Computed values

Crystal  Space group  Method  ρλ perpendicular to the c-axis [10⁻¹⁶ Ω m²]  ρλ along the c-axis [10⁻¹⁶ Ω m²]
Pt₂Cd  #164  DFT (PBEsol)  6.805  20.68